Computed values

[r2SCAN] W on Ga's site with added H near the interface of amorphous Al2O3 on β-Ga2O3(-201), 0.3 Å inside β-phase Ga₂O₃ from interface #1 (remark: one site in one model; the passivant doesn't stay bonded at the defect; not checked against measurements): passivation reaction energy (negative if exothermic) exchanging atoms with H2 molecules (Fermi level at mid-gap of β-Ga2O3) = -0.38 eV
[HISS] an N dangling bond (backed by two Si and one Al) with added H near the interface of Si3N4 on the polar faces of Al0.25Ga0.75N, 1.1 Å into the amorphous Si3N4 from interface 1, the metal face, (0001), of Al0.25Ga0.75N against Si3N4 (remark: one site in one model; a lower structure may be missing; not checked against measurements): passivation reaction energy (negative if exothermic) exchanging atoms with H2 molecules (Fermi level at mid-gap of Al0.25Ga0.75N) = -1.54 eV
[HSE06] N replacing O, plus added H, near the interface of an amorphous HfO₂ layer on amorphous In₃GaZn₂O₈, a-In₃GaZn₂O₈ side of interface 1, d = 2.6 Å (remark: one site in one model; includes a wider rearrangement of the stack; its depth differs with its charge; the passivant doesn't stay bonded at the defect; a nearby site is lower; a lower state of another sort isn't counted; not checked against measurements): passivation reaction energy (negative if exothermic) exchanging atoms with H2 molecules (Fermi level at mid-gap of amorphous In3GaZn2O8) = -0.78 eV
[HSE06] V_O + H near the interface of a-HfO₂ on a-SiO₂, a-SiO₂ side of interface 1, d = 0.8 Å (remark: one site in one model; not checked against measurements): passivation reaction energy (negative if exothermic) exchanging atoms with H2 molecules (Fermi level at mid-gap of amorphous HfO2) = 0.13 eV
[HISS] interface between SiO₂ and Si(001) in model 2, Si dangling bond (backed by three Si, a model of the Pb1 centre) with added H near the interface, in the silicon, 1.1 Å away from interface 2 (remark: one site in one model; a lower structure may be missing; the same calculation in HSE06 missed its lab check): passivation reaction energy (negative if exothermic) exchanging atoms with H2 molecules (Fermi level at mid-gap of Si) = -1.11 eV